Computed values

When interstitial Co in gamma-indium monoselenide (space group #160) is calculated with HSE06 (remark: a lower state may be missing; a further charge may be stable; this method missed its lab check), the minimum stable charge state is 0.00 e.